Simulation summary

Compound & Space group & System & Theory & Remark & Result \\
\hline
NaMoSO & R3m & +2% biaxial strain in the (0001) plane, other dimensions held & PW91 & - & calculated band gap 0.00 eV \\
InMnO₃ & P6₃/mmc & -2.4% biaxial strain in the (0001) plane, other dimensions held & PBEsol & not the ground state & net moment 0.72 μB/atom \\